Crystal  Space group  Theory  Result
Ca2V2O7 (calcium pyrovanadate)  C2/m, No. 12  r2SCAN  wavenumber of the most intense infrared band 745 cm^-1; highest infrared intensity among the vibrational modes 3152 km/mol; total IR intensity 10830 km/mol; highest LO frequency of the IR-active modes 993 cm^-1
wurtz-kesterite Li2ZnSnSe4  -  r2SCAN  powder d_eff 13.7 pm/V; maximum second-order NLO coefficient d for co-polarized fundamental and SH waves 27.8 pm/V; Miller δ 0.162 pm/V